Simulation summary

cubic perovskite BaNbO3 (No. 221) | r2SCAN | ρ_calc 6.70 g/cc | energy relative to competing phases -21 meV atom⁻¹ | cohesive energy 6.51 eV/atom
Pd2AsSe (No. 187) | r²SCAN+rVV10 | ρ_calc 8.58 g/cc | energy relative to competing phases 72 meV atom⁻¹ | cohesive energy 3.98 eV/atom | density of states at the Fermi level 0.60 per eV per atom
PSe2 (P21), (10-1) surface | r²SCAN+rVV10 | E_vac − E_VBM 5.53 eV
La2Bi2O7 (No. 227) | r²SCAN, from the optical spectrum | Drude plasma frequency 1.74 eV